Simulation summary

Crystal & System & Theory & Remark & E$_{B}$(O 1s) (adsorbate-free surface E$_{vac}$ = 0, calibrated to one experimental line) [eV] & ΔE$_{B}$(O 1s) relative to the substrate line [eV] \\
\hline
a-SiO$_{2}$ with OH coverage of 4.1 nm⁻² & surface O atom (bonded to Si, and to C of the adsorbate; 2.3 Å below the adsorbate-free surface's top heavy atom) beside reacted CO2 (inserted into a surface Si-O bond), areal coverage of 0.69 per square nanometer & HSE06 ΔSCF on r²SCAN+rVV10 geometries & its lab check passed, but had no case like this; one small patch, and a learned potential made the glass; the surface is metastable, as it has a lower form; other products may be lower & 539.49 & 1.32 \\